Calculated properties

When a surface Mo atom (bonded to 10 Mo, and to 2 C of the adsorbate; 0.1 Å above the adsorbate-free surface's top heavy atom) beside intact adsorbed aniline on bare Mo(110) (coverage 0.89 per nm²) is calculated with r2SCAN on r2SCAN+rVV10 geometries, the net Bader charge of the molybdenum atom in the ground state is 0.27 e and the Bader charge on Mo in the core-hole state, including the charge of the hole is -0.18 e.